Relaxed structures from a DFT study of one Cs atom on free-standing monolayer 1H-WSe2 with two neighbouring empty Se columns

They can include metastable forms and reference structures, such as a clean host or a free molecule. Learned potentials proposed many of the starting structures, and made any amorphous part.

A slab (CsSe50W27, net moment 1 μB), relaxed in r2SCAN+rVV10:
78
Lattice="14.8463 8.5715 0 -14.8463 8.5715 0 0 0 17" pbc="T T F"
Se -10.84 7.069 5.74
Se 1.829 1.055 5.85
Se 4.003 4.143 5.824
Se 0.7 4.215 5.752
Se -5.775 4.288 5.791
Se -2.475 4.285 5.782
Se 7.418 4.284 5.803
Se 2.454 7.085 5.799
Se 5.796 7.096 5.801
Se -7.485 7.156 5.797
Se -4.152 7.179 5.79
Se -0.855 7.175 5.788
Se 9.234 7.193 5.815
Se -9.26 9.968 5.823
Se -5.805 10.046 5.8
Se 0.825 10.002 5.79
Se 4.138 9.962 5.789
Se 7.484 9.975 5.789
Se 10.898 10.049 5.788
Se -2.466 10.068 5.789
Se 5.783 12.816 5.786
Se 2.463 12.865 5.78
Se -3.998 12.971 5.815
Se -0.695 12.988 5.784
Se -1.989 15.989 5.824
W -2.274 2.434 7.449
W 5.725 5.176 7.45
W 9.134 5.272 7.447
W -5.813 8.124 7.45
W 7.494 8.078 7.449
W 10.976 8.19 7.445
W -7.504 10.943 7.448
W 2.483 10.933 7.45
W -4.105 11.023 7.449
W -2.263 13.98 7.446
W 0.956 13.965 7.45
W -0.252 16.933 7.427
W 3.825 2.211 7.454
W 0.343 2.42 7.455
W -7.439 5.231 7.451
W 2.383 5.156 7.455
W -4.144 5.263 7.452
W -0.868 5.265 7.455
W -12.556 7.67 7.454
W -9.194 8.056 7.451
W -2.495 8.147 7.451
W 0.811 8.091 7.452
W 4.127 8.052 7.451
W 5.805 10.911 7.45
W -0.793 11.015 7.45
W 9.136 10.954 7.451
W 4.118 13.763 7.451
Se -12.965 9.649 9.048
Se 4.011 4.145 9.079
Se -5.78 4.289 9.111
Se -2.482 4.291 9.12
Se 7.421 4.285 9.092
Se 2.456 7.09 9.105
Se 5.798 7.096 9.097
Se -7.484 7.157 9.103
Se -4.154 7.182 9.111
Se -0.855 7.182 9.118
Se 9.235 7.19 9.078
Se -9.253 9.97 9.077
Se -5.806 10.048 9.097
Se 0.825 10.004 9.11
Se 4.138 9.963 9.111
Se 7.481 9.973 9.11
Se 10.89 10.043 9.109
Se -2.467 10.071 9.11
Se 5.783 12.815 9.114
Se 2.462 12.864 9.119
Se -3.999 12.972 9.078
Se -0.697 12.988 9.114
Se -1.979 15.991 9.059
Se 0.705 4.225 9.161
Se -10.834 7.065 9.166
Cs -0.947 1.639 11.26

A slab (CsSe50W27, net moment 1 μB), relaxed in r2SCAN+rVV10:
78
Lattice="14.8463 8.5715 0 -14.8463 8.5715 0 0 0 17" pbc="T T F"
Se 0.783 4.126 5.82
Se -2.4 4.167 5.825
Se 4.099 4.208 5.824
Se -5.743 4.263 5.817
Se -7.456 7.138 5.819
Se -4.105 7.116 5.815
Se -0.808 7.115 5.808
Se 2.483 7.087 5.818
Se 5.808 7.123 5.822
Se -10.884 7.163 5.832
Se 9.193 7.162 5.825
Se -12.641 9.835 5.814
Se -9.141 9.981 5.824
Se -5.764 9.999 5.821
Se -2.436 10.019 5.814
Se 0.848 9.999 5.812
Se 4.136 10.002 5.817
Se 7.49 9.991 5.818
Se 10.926 9.992 5.823
Se -7.397 12.85 5.818
Se -4.04 12.899 5.819
Se 5.764 12.858 5.818
Se -0.725 12.972 5.812
Se 2.407 12.954 5.828
Se -2.179 15.831 5.767
W 0.528 2.215 7.472
W -2.16 2.254 7.465
W -7.418 5.225 7.475
W -4.087 5.194 7.473
W -0.797 5.193 7.471
W 2.458 5.157 7.475
W 5.776 5.202 7.475
W -12.678 7.957 7.479
W -9.142 8.085 7.476
W -5.771 8.079 7.474
W -2.45 8.089 7.472
W 0.839 8.074 7.472
W 4.137 8.076 7.474
W 7.493 8.083 7.473
W 10.917 8.104 7.469
W -10.835 10.871 7.477
W -7.44 10.938 7.474
W 5.804 10.943 7.474
W 9.167 10.932 7.473
W -4.087 10.973 7.472
W -0.778 10.994 7.47
W 2.473 10.978 7.472
W -5.714 13.817 7.472
W 4.088 13.832 7.475
W -2.361 13.905 7.469
W 0.808 14.085 7.47
W -0.559 16.583 7.453
Se 0.781 4.134 9.124
Se -2.4 4.168 9.112
Se 4.103 4.213 9.127
Se -5.745 4.264 9.131
Se -7.454 7.138 9.13
Se -4.103 7.118 9.129
Se -0.808 7.118 9.134
Se 2.482 7.091 9.128
Se 5.808 7.125 9.125
Se -10.879 7.159 9.122
Se 9.195 7.161 9.117
Se -12.634 9.842 9.139
Se -9.136 9.982 9.126
Se -5.762 10 9.124
Se -2.435 10.02 9.128
Se 0.846 10 9.129
Se 4.134 10.003 9.129
Se 7.489 9.99 9.129
Se 10.929 9.989 9.115
Se -7.394 12.851 9.128
Se -4.039 12.899 9.121
Se 5.763 12.857 9.131
Se -0.726 12.97 9.126
Se 2.405 12.952 9.115
Se -2.168 15.83 9.16
Cs -0.801 1.483 11.233

A slab (CsSe50W27, net moment 1 μB), relaxed in r2SCAN+rVV10:
78
Lattice="14.8463 8.5715 0 -14.8463 8.5715 0 0 0 17" pbc="T T F"
Se 0.68 4.23 5.437
Se -10.861 7.077 5.438
Se 3.986 4.155 5.526
Se -5.789 4.295 5.484
Se -2.492 4.29 5.474
Se 7.409 4.298 5.495
Se 2.433 7.098 5.491
Se 5.782 7.108 5.494
Se -7.5 7.16 5.491
Se -4.168 7.187 5.484
Se -0.874 7.184 5.482
Se 9.221 7.207 5.509
Se 12.841 7.434 5.512
Se -9.274 9.977 5.526
Se 0.807 10.013 5.484
Se 4.122 9.97 5.484
Se 7.47 9.985 5.482
Se -5.818 10.055 5.494
Se -2.482 10.079 5.482
Se 10.885 10.058 5.475
Se 5.767 12.824 5.482
Se 2.452 12.871 5.474
Se -4.012 12.985 5.509
Se -0.711 13 5.476
Se 1.84 1.083 5.551
W -2.293 2.436 7.141
W 0.328 2.436 7.143
W -7.452 5.236 7.146
W 2.354 5.172 7.146
W 5.72 5.191 7.142
W -4.156 5.269 7.145
W -0.886 5.271 7.149
W 9.122 5.287 7.141
W -12.591 7.668 7.143
W -9.208 8.055 7.146
W -5.829 8.131 7.145
W 0.791 8.102 7.146
W 4.109 8.06 7.144
W 7.48 8.09 7.142
W -2.513 8.158 7.145
W 10.966 8.204 7.139
W 14.532 8.413 7.127
W 2.468 10.94 7.145
W 5.792 10.919 7.145
W -7.51 10.961 7.142
W -4.118 11.035 7.142
W -0.811 11.026 7.143
W 9.127 10.958 7.143
W 4.104 13.771 7.149
W -2.277 13.996 7.139
W 0.947 13.97 7.142
W 3.803 2.216 7.152
Se 1.809 1.065 8.73
Se 3.994 4.174 8.76
Se -5.788 4.292 8.804
Se -2.495 4.286 8.815
Se 7.414 4.301 8.788
Se 2.433 7.103 8.798
Se 5.785 7.11 8.79
Se -7.496 7.158 8.799
Se -4.168 7.187 8.805
Se -0.875 7.188 8.81
Se 9.225 7.207 8.771
Se 12.846 7.436 8.757
Se -9.253 9.974 8.761
Se 0.806 10.015 8.804
Se 4.123 9.97 8.805
Se 7.472 9.983 8.804
Se -5.815 10.057 8.79
Se -2.482 10.081 8.804
Se 10.886 10.054 8.806
Se 5.769 12.822 8.811
Se 2.447 12.87 8.815
Se -4.01 12.987 8.771
Se -0.714 13.002 8.806
Se 0.681 4.227 8.859
Se -10.863 7.078 8.858
Cs 3.538 2.073 11.563

A slab (CsSe50W27, net moment 1 μB), relaxed in r2SCAN+rVV10:
78
Lattice="14.8463 8.5715 0 -14.8463 8.5715 0 0 0 17" pbc="T T F"
Se 0.815 0.538 5.73
Se 4.17 4.348 5.681
Se -2.419 4.356 5.728
Se -9.044 10.022 5.695
Se -0.708 12.902 5.732
Se -2.251 15.775 5.724
Se 0.825 4.086 5.8
Se -5.748 4.329 5.771
Se 7.495 4.332 5.765
Se -0.775 7.14 5.768
Se 2.51 7.096 5.793
Se -10.931 7.249 5.772
Se -7.484 7.201 5.804
Se -4.109 7.188 5.76
Se 5.856 7.194 5.76
Se 9.208 7.207 5.769
Se -5.724 10.038 5.753
Se -2.408 10.02 5.76
Se 0.885 9.995 5.766
Se 4.171 10.016 5.764
Se 7.504 10.055 5.765
Se 10.925 10.062 5.778
Se -4.019 12.899 5.758
Se 2.479 12.91 5.759
Se 5.761 12.912 5.783
W 0.129 2.309 7.44
W -2.282 2.577 7.431
W 4.384 2.573 7.412
W 2.553 5.141 7.432
W -0.779 5.237 7.441
W -7.42 5.267 7.433
W -4.107 5.297 7.431
W 5.816 5.285 7.413
W -12.749 7.689 7.449
W -5.76 8.147 7.425
W -2.434 8.113 7.429
W 0.861 8.094 7.432
W 4.181 8.106 7.427
W 7.523 8.146 7.42
W 10.915 8.138 7.415
W -9.191 8.205 7.431
W -7.388 10.965 7.41
W -4.058 10.986 7.417
W -0.75 10.974 7.425
W 2.519 10.965 7.431
W 5.814 10.982 7.431
W 9.166 10.995 7.426
W -2.326 13.848 7.414
W -5.671 13.857 7.412
W 0.865 13.892 7.427
W 4.082 13.88 7.442
W -0.451 16.272 7.414
Se 0.831 4.092 9.087
Se -5.746 4.324 9.089
Se 7.5 4.334 9.062
Se -2.427 4.352 9.14
Se 4.187 4.354 9.149
Se 2.514 7.101 9.068
Se -10.917 7.249 9.124
Se -7.476 7.204 9.056
Se -4.112 7.193 9.096
Se -0.779 7.151 9.099
Se 5.863 7.187 9.08
Se 9.211 7.203 9.06
Se -9.031 10.041 9.133
Se -5.726 10.048 9.081
Se -2.414 10.028 9.085
Se 0.88 9.999 9.092
Se 4.173 10.012 9.096
Se 7.508 10.046 9.085
Se 10.923 10.05 9.069
Se -4.021 12.903 9.068
Se -0.72 12.906 9.111
Se 2.468 12.905 9.107
Se 5.769 12.904 9.088
Se -2.259 15.769 9.097
Se 0.73 0.504 9.154
Cs 3.041 1.815 11.319

A slab (CsSe50W27, net moment 1 μB), relaxed in r2SCAN+rVV10:
78
Lattice="14.8463 8.5715 0 -14.8463 8.5715 0 0 0 17" pbc="T T F"
Cs -11.662 10.369 5.597
Se 0.929 0.631 7.909
Se 0.756 4.181 8.019
Se -5.76 4.302 8.035
Se -2.449 4.321 8.01
Se -10.859 7.165 7.98
Se -4.134 7.187 8.04
Se -0.823 7.179 8.035
Se 9.2 7.185 8.044
Se 0.846 9.999 8.042
Se 4.145 9.983 8.033
Se 7.494 10.002 8.028
Se -2.447 10.052 8.046
Se -0.718 12.936 8.032
Se 2.446 12.897 8.021
Se 5.776 12.856 8.029
Se -2.186 15.802 7.968
Se 4.076 4.201 8.104
Se 7.455 4.308 8.063
Se 2.477 7.086 8.066
Se 5.812 7.128 8.054
Se -7.475 7.179 8.057
Se -9.172 10.018 8.109
Se -5.773 10.045 8.056
Se 10.93 10.056 8.051
Se -4.026 12.922 8.058
W -0.346 16.388 9.571
W 0.256 2.413 9.675
W -2.238 2.526 9.708
W -7.43 5.246 9.694
W 2.444 5.161 9.732
W 5.78 5.223 9.719
W -4.128 5.277 9.699
W -0.833 5.274 9.698
W -12.614 7.752 9.65
W -9.179 8.105 9.712
W -5.791 8.132 9.707
W -2.47 8.137 9.704
W 0.831 8.095 9.709
W 4.143 8.077 9.705
W 7.501 8.106 9.694
W 10.93 8.14 9.669
W 5.808 10.94 9.687
W -7.434 10.972 9.72
W -4.09 11.004 9.711
W -0.777 10.994 9.707
W 2.494 10.955 9.695
W 9.152 10.965 9.689
W 4.095 13.82 9.677
W -5.699 13.85 9.702
W -2.319 13.91 9.697
W 0.876 13.952 9.695
W 4.017 2.332 9.812
Se 2.078 1.236 11.14
Se 9.224 7.205 11.331
Se 7.494 10.009 11.35
Se 10.923 10.038 11.332
Se 5.765 12.857 11.342
Se -2.114 15.904 11.305
Se 0.727 4.19 11.389
Se 4.099 4.25 11.403
Se -5.763 4.293 11.352
Se -2.455 4.324 11.392
Se 7.466 4.317 11.367
Se -10.871 7.126 11.374
Se 2.477 7.105 11.366
Se 5.826 7.147 11.36
Se -7.475 7.162 11.351
Se -4.134 7.181 11.367
Se -0.826 7.173 11.373
Se -9.13 10.003 11.391
Se -5.764 10.04 11.372
Se 0.855 10.008 11.365
Se 4.153 9.997 11.357
Se -2.443 10.051 11.371
Se -4.019 12.942 11.353
Se 2.46 12.899 11.359
Se -0.712 12.954 11.379
